Computed values

Sn3SeS3 [Cmcm, no. 63]
functional: r2SCAN+rVV10
average Sn Bader charge: 1.21 e
average Se Bader charge: -0.73 e
average S Bader charge: -0.96 e

TaNbW [Fmm2, no. 42]
functional: r2SCAN
electric field gradient Vzz at Ta: -3.04 ×10²¹ V/m²
η of the EFG at Ta: 0.74
Ta NQCC (absolute value): 233 MHz
highest NQR transition frequency for Ta: 47.0 MHz
electric field gradient Vzz at Nb: -3.14 ×10²¹ V/m²
η of the EFG at Nb: 0.59